Simulation summary

## trigonal As1 Nb1 Sr2 Te6 (P-3m1)
MACE-MPA-0 (machine-learned potential) results
min. optical phonon freq. at Γ (imag. as negative): -57.47 cm^-1

## rhombohedral Al1 Ga1 O3 (R-3), +1.6% isotropic strain within the (0001) plane
PBE results
min. optical phonon freq. at Γ (imag. as negative): 162.7 cm^-1

## orthorhombic B2 In1 Mn2 (Cmmm)
PBEsol results
min. optical phonon freq. at Γ (imag. as negative): 97.47 cm^-1

## trigonal Al1 Ga1 N1 P1 (P3m1)
PET-OMat-S (machine-learned potential) results
min. optical phonon freq. at Γ (imag. as negative): 108.2 cm^-1

## tetragonal ordered Sn0.125Si0.375Ge0.5 (P-4m2), uniaxial [001] strain of -1.6%
PET-MAD-S 1.6 (machine-learned potential) results
min. optical phonon freq. at Γ (imag. as negative): 59.44 cm^-1

## monoclinic Nb2 Ni1 Si8 Ti5 (Pm)
PET-OMat-S (machine-learned potential) results
min. optical phonon freq. at Γ (imag. as negative): 57.71 cm^-1

## tetragonal Re2 Zn1 (I4/mmm)
PBEsol results
min. optical phonon freq. at Γ (imag. as negative): 186.5 cm^-1

## hexagonal N1 Ta1 (P-6m2), lattice parameters set to WN values
PET-MAD-S 1.6 (machine-learned potential) results
min. optical phonon freq. at Γ (imag. as negative): 545.1 cm^-1

## trigonal Al2 As1 Ga1 Sb2 (P3m1), -2.25% isotropic strain within the (0001) plane
PBE results
min. optical phonon freq. at Γ (imag. as negative): 42.14 cm^-1

## Li2MgCd (P63/mmc)
PET-MAD-S 1.6 (machine-learned potential) results
min. optical phonon freq. at Γ (imag. as negative): -31.50 cm^-1

## rhombohedral Cl4 Cs1 Sc1 (R-3m)
SevenNet-l3i5 (machine-learned potential) results
min. optical phonon freq. at Γ (imag. as negative): -59.11 cm^-1

## hexagonal As1 Li3 (P6/mmm)
SevenNet-0 (machine-learned potential) results
min. optical phonon freq. at Γ (imag. as negative): 72.31 cm^-1

## Pt3Ni3P2 (P-4m2)
PET-OMat-S (machine-learned potential) results
min. optical phonon freq. at Γ (imag. as negative): -114.9 cm^-1

## hexagonal Ag1 K5 S3 (P-62m), lattice parameters set to K5AgSe3 values
r2SCAN+rVV10 results
min. optical phonon freq. at Γ (imag. as negative): 43.26 cm^-1

## orthorhombic Ni1 Pd1 Si2 (Pmn21)
MACE-MPA-0 (machine-learned potential) results
min. optical phonon freq. at Γ (imag. as negative): 99.15 cm^-1

## tetragonal Lu2 Mg1 O4 (I4/mmm)
LDA results
min. optical phonon freq. at Γ (imag. as negative): -149.4 cm^-1
direction-averaged optical dielectric constant: 4.479